compound & system & method & remark & adsorption energy (negative if bound) [eV] \\
\hline
Hf(NEtMe)4 adsorbed on bare Ge(100), with buckled dimers (p(2×2)) & coverage 0.39 per nm², intact & rev-vdW-DF2//r2SCAN+rVV10 & the same calculation in r2SCAN+rVV10 missed its lab check & -2.00 \\
CH4 adsorbed on Ru(0001), with a quarter layer of O in hcp hollows (2×2) & coverage 0.99 per nm², intact & r2SCAN+rVV10 & not checked against measurements & -0.37 \\